Computed values

With PBEsol, we obtain for the SnSi2(110) surface (I4/mmm) (7.1 Å film) a surface energy per unit area of 0.75 J/m2.
Calculations on Al_i^{0} in B3 AlSb (32-atom cell) with PBE yield a maximum host-atom displacement of 0.097 angstrom.